DFT results

HSE06 ΔSCF on r2SCAN geometries run on amorphous In-Ga-Zn oxide (In:Ga:Zn = 1:1:4), O atom (of a hydroxyl; neighbours Zn at 2.01 Å (which has 5 O), Zn at 2.05 Å (4 O), Zn at 2.12 Å (5 O); H at 0.976 Å; 0.98 Å from the defect) at an O vacancy holding two H (charge +2; as one H on metal and a hydroxyl; the missing O was bonded to 4 Zn; nearest metals Zn at 2.0 Å, Zn at 2.3 Å, Zn at 2.3 Å, Zn at 2.3 Å and Zn at 3.5 Å) (remark: a learned potential made the glass; without the cell's charged background, about 0.2 eV higher per unit of positive charge) finished: core-level O 1s binding-energy shift (relative to its element's mean in the defect-free film) = 1.70 eV